formula, space group, method, "E_inv (r2SCAN, negative for inverted bands) [eV]"
PtHfSi, #62, r2SCAN with spin-orbit coupling, -2.21